Calculated properties

| crystal | system | theory | remark | result |
|---|---|---|---|---|
| α-Al₂O₃ | Hf–Ga defect pair (HfAl–GaAl), charge 0, spin 1/2, about C3 symmetry, nucleus: Hf with 6 O at 2.04 to 2.09 Å, part of the defect, 2.67 Å from the atom with the most spin | DD-PBE0 on HSE06 geometries | this charge is never the stable one | Voronoi atomic spin population ρ 0.221 electrons |
| monoclinic Ga₂O₃ | Sr dopant on a Ga site (SrGa), charge 0, spin 1/2, on the Ga site with 6 O at a mean 2.00 Å, about C1 symmetry, nucleus: Sr with 7 O at 2.25 to 2.95 Å, part of the defect, 2.39 Å from the atom with the most spin | PBEsol on HSE06 geometries | a lower, rearranged state exists | ⁸⁷Sr QCC (eQV_zz/h) 70.0 MHz; Voronoi atomic spin population ρ 0.013 electrons |